Calculated properties

At the HSE06 level, the BaSr2Pd2(100) surface [Cmc2_1, #36] (film thickness 8.9 Å) shows a theoretical VBM–CBM gap of 0.00 eV.